Q: What does ωB97M-V//r2SCAN+rVV10 give for Cl₂ on bare C-type (bixbyite) In₂O₃(111) (coverage 0.56 per nm², reacted: split into Cl (on O) and Cl (on In), 1 Cl-Cl bond opened) (remark: not checked against measurements; other products may be lower)?
A: The adsorption energy of the reacted state relative to the gas-phase molecule (negative if exothermic) is -2.09 eV.

Task: estimate the HSE06-D3//r2SCAN+rVV10 result for SiH(NMe2)3 adsorbed on Ge(100)-(2×1), with one OH and one H on each dimer, and every OH on the same side of the row (coverage 0.78 per nm², reacted: SiC6H20N3O (with OH from the surface, unbound), 1 Si-H bond opened and 1 N-H bond formed) (remark: not checked against measurements; other products may be lower).
Answer: adsorption energy of the reacted state relative to the gas-phase molecule (negative if exothermic) -1.54 eV

Task: estimate the RPBE-D3//r2SCAN+rVV10 result for CF adsorbed at the bare (1̄11) face of monoclinic HfO₂ (coverage 0.76 per nm², reacted: split into C (on Hf and O) and F (on Hf), 1 C-F bond opened) (remark: not checked against measurements; other products may be lower).
Answer: adsorption energy of the reacted state relative to the gas-phase molecule (negative if exothermic) -3.57 eV

Q: What does r2SCAN+rVV10 give for MeOH adsorbed on bare amorphous Al2O3 (coverage 0.90 per nm², reacted: split into CH3O (on Al) and H (on O), 1 O-H bond opened) (remark: not checked against measurements; one small patch, and a learned potential made the glass; other products may be lower)?
A: The adsorption energy of the reacted state relative to the gas-phase molecule (negative if exothermic) is -2.21 eV.

Task: estimate the rev-vdW-DF2//r2SCAN+rVV10 result for Si2Cl6 adsorbed on GaN(0001), with NH2 on three in four of the top Ga atoms and NH3 on the rest (coverage 0.95 per nm², reacted: split into Si2NH2Cl5 (with NH2 from the surface, unbound) and Cl (on Ga), 1 Si-Cl bond opened) (remark: not checked against measurements; the slab has an unscreened polarization field; other products may be lower).
Answer: adsorption energy of the reacted state relative to the gas-phase molecule (negative if exothermic) -1.48 eV

Q: What does r2SCAN+rVV10 give for Hf(NMe2)4 adsorbed on AlN(0001), with OH on three in four of the top Al atoms and H2O on the rest (coverage 1.00 per nm², reacted: HfC8H26N4 (with H2 from the surface, on O), 1 C-H bond opened and 1 N-H bond formed) (remark: not checked against measurements; the slab has an unscreened polarization field; the surface is metastable, as it has a lower form; other products may be lower)?
A: The adsorption energy of the reacted state relative to the gas-phase molecule (negative if exothermic) is -2.19 eV.

Q: What does rev-vdW-DF2//r2SCAN+rVV10 give for TaCl₅ on an unpassivated rutile TiO₂(110) surface (coverage 0.87 per nm², reacted: split into TaCl4 (on O and Ti) and Cl (on Ti), 1 Ta-Cl bond opened) (remark: not checked against measurements; depends on the slab's thickness; other products may be lower)?
A: The adsorption energy of the reacted state relative to the gas-phase molecule (negative if exothermic) is -2.28 eV.

Task: estimate the rev-vdW-DF2 result for SiMe3(NMe2) adsorbed on bare WC(0001), ending in W (coverage 1.14 per nm², reacted: split into SiC4H12N (on W), CH2 (on W) and H (on W), 1 Si-C and 1 C-H bonds opened) (remark: the same calculation in r2SCAN+rVV10 missed its lab check; other products may be lower).
Answer: adsorption energy of the reacted state relative to the gas-phase molecule (negative if exothermic) -3.42 eV